Calculations on the wet chemical oxidation of the Si-Si bond of Si(SiH$_{3}$)$_{2}$F-SiH$_{3}$ (Si cluster model) with aqueous H$_{2}$SO$_{5}$ (3 further explicit waters, etchant at 1 mol/L, its parts already together, multistep oxidation) with ωB97M-V/SMD//B3LYP-D4 (remark: this method missed its lab check; the change with temperature is unreliable) yield a ΔG‡(80 °C, largest rise from reactants or any earlier minimum) of 113.8 kJ/mol, a log10 of the reaction rate per bond in 1/s from the Eyring equation at 80 °C with the preassociated etchant complex at 1 M of -4.0, a ΔG‡(130 °C, largest rise from reactants or any earlier minimum) of 123.5 kJ/mol and a log10 of the reaction rate per bond in 1/s from the Eyring equation at 130 °C with the preassociated etchant complex at 1 M of -3.1.